First-principles data

ClCs2F5NaV in I4mm, tetragonal (ferromagnetic (110) sheets with alternating magnetization) was studied in DFT-PBEsol, where its density equals 4.161 g/cm³ and its mean distance to the nearest neighbour equals 2.264 Å.

lutetium arsenate in P4/nbm, tetragonal was studied in DFT-PBEsol, where its density equals 7.819 g/cm³, its mean distance to the nearest neighbour equals 1.829 Å, its lattice constant a equals 5.346 Å, its lattice constant c equals 4.665 Å and its mean distance from the As site to its 4 nearest neighbours equals 1.732 Å.

Within DFT (r2SCAN), CdCuLa3Si2Zn2 in Amm2, orthorhombic is found to have a density of 6.437 g/cm³, a mean distance to the nearest neighbour of 2.836 Å, a lattice constant a of 4.498 Å, a lattice constant b of 12.40 Å, a lattice constant c of 7.213 Å and a mean distance from the La site to its 15 nearest neighbours of 3.395 Å.

Within DFT (r2SCAN), ZrNi2Sn in P63/mmc is found to have a density of 8.566 g/cm³, a mean distance to the nearest neighbour of 2.613 Å, a lattice constant a of 4.248 Å, a lattice constant c of 8.119 Å and a mean distance from the Sn site to its 6 nearest neighbours of 2.562 Å. In the lab, ZrNi2Sn (MnCu2Al type (Heusler), Fm-3m) shows a density of 8.82 g/cm³ (X-ray density, X-ray powder diffraction).